First-principles data

Calculations on VPtAl2 intermetallic (space group P4/mmm, no. 123) with PET-MAD-S 1.6 (machine-learned potential) yield a Voigt–Reuss–Hill shear modulus of 84.69 GPa, an aggregate Young's modulus Y (VRH) of 218.6 GPa, a C11 of 275.7 GPa, a C12 of 147.0 GPa, a C13 of 113.3 GPa and a C33 of 269.7 GPa.